formula; symmetry; system; theory; mean separation ⟨d⟩ between aluminum and its 6 closest neighbors [Å]; mean separation ⟨d⟩ between gallium and its 6 closest neighbors [Å]
ordered Sc₀.₅Al₀.₂₅Ga₀.₂₅N; Cm, no. 8; superlattice with 1/1 periodicity; PBEsol; 2.104; 2.168